DFT results

crystal & symmetry & case & method & remark & result \\
\hline
Ni8GeSi7 & Pm & +3% uniaxial strain along [100] & PBEsol & doubtful & elastic strain energy 4.849 meV per atom \\
Sb6STe8 & - & two-dimensional crystal, +1.6% in-plane biaxial strain & PBEsol & - & mean nearest-neighbor separation 2.989 Å; thickness between the outermost atoms 7.147 Å; shortest Sb nearest-neighbour distance 2.939 Å; maximum first-shell Sb–neighbour separation r_max 3.130 Å \\